K on Li's site in ferroelectric LiNbO3 [R3c] (in the growth that favours it most, with chemical potentials relative to the elements of -2.87 eV for K and -2.97 eV for Li) was studied in r2SCAN with HSE06 band edges (remark: not converged with the cell's size; not checked against measurements), where its formation energy with Fermi level at valence band top (charge +4) equals -2.87 eV, its formation energy with Fermi level at valence band top (charge +3) equals -1.19 eV, its formation energy with Fermi level at valence band top (charge +1) equals 0.86 eV, its formation energy with Fermi level at valence band top (charge 0) equals 1.90 eV and its formation energy with Fermi level in mid gap equals 1.90 eV.